When Eu2TlIn3 (P3m1) is calculated with DFT-r2SCAN, the 6p orbital population per Tl atom (occupied states) is 2.0, the centroid of the occupied Tl 6p PDOS (E_F = 0) is -2.46 eV, the 5s orbital population per In atom (occupied states) is 1.0, the centroid of the occupied In 5s PDOS (E_F = 0) is -5.95 eV, the 5p orbital population per In atom (occupied states) is 2.0 and the centroid of the occupied In 5p PDOS (E_F = 0) is -2.53 eV.
When SrZnPoO5 (C2/c, No. 15) is calculated with DFT-r2SCAN, the 3d orbital population per Zn atom (occupied states) is 9.9, the VBM-referenced center of mass of the occupied Zn 3d partial DOS is -4.06 eV, the 6p orbital population per Po atom (occupied states) is 1.3, the VBM-referenced center of mass of the occupied Po 6p partial DOS is -4.63 eV, the 2p orbital population per O atom (occupied states) is 5.1 and the VBM-referenced center of mass of the occupied O 2p partial DOS is -1.87 eV.
When NaTbS2 (sodium terbium sulfide) (R-3m, No. 166) is calculated with DFT-r2SCAN, the 5d orbital population per Tb atom (occupied states) is 1.8, the 3p orbital population per S atom (occupied states) is 4.9 and the VBM-referenced center of mass of the occupied S 3p partial DOS is -1.51 eV.
When Sm4Pd4Si3 (samarium palladium silicide) (C2/c, No. 15) is calculated with DFT-r2SCAN, the 5d orbital population per Sm atom (occupied states) is 2.1, the centroid of the occupied Sm 5d PDOS (E_F = 0) is -2.59 eV, the 4d orbital population per Pd atom (occupied states) is 9.2, the centroid of the occupied Pd 4d PDOS (E_F = 0) is -3.81 eV, the 3p orbital population per Si atom (occupied states) is 3.0 and the centroid of the occupied Si 3p PDOS (E_F = 0) is -2.91 eV.
We ran DFT-r2SCAN on the Fe-Al compound FeAl (P4/mmm, No. 123) and found that its 3d orbital population per Fe atom (occupied states) is 6.9, its centroid of the occupied Fe 3d PDOS (E_F = 0) is -2.47 eV, its 3p orbital population per Al atom (occupied states) is 2.4 and its centroid of the occupied Al 3p PDOS (E_F = 0) is -4.08 eV.
When MgFe3B2 (magnesium iron boride) (P6_422, No. 181) is calculated with DFT-r2SCAN, the 3d orbital population per Fe atom (occupied states) is 6.8, the centroid of the occupied Fe 3d PDOS (E_F = 0) is -2.77 eV, the 2p orbital population per B atom (occupied states) is 2.9 and the centroid of the occupied B 2p PDOS (E_F = 0) is -4.41 eV.
When LaFe10Si2 (lanthanum iron silicide) (Immm, No. 71) is calculated with DFT-r2SCAN, the 5d orbital population per La atom (occupied states) is 2.7, the centroid of the occupied La 5d PDOS (E_F = 0) is -2.72 eV, the 4f orbital population per La atom (occupied states) is 0.2, the centroid of the occupied La 4f PDOS (E_F = 0) is -1.86 eV, the 3d orbital population per Fe atom (occupied states) is 6.8 and the centroid of the occupied Fe 3d PDOS (E_F = 0) is -2.56 eV.
We ran r2SCAN+rVV10 on Lu4Po3S4 (C2/m, No. 12) and found that its 5d orbital population per Lu atom (occupied states) is 1.9, its 4f orbital population per Lu atom (occupied states) is 14, its VBM-referenced center of mass of the occupied Lu 4f partial DOS is -4.87 eV, its 6p orbital population per Po atom (occupied states) is 4.3, its VBM-referenced center of mass of the occupied Po 6p partial DOS is -2.09 eV and its 3p orbital population per S atom (occupied states) is 4.7.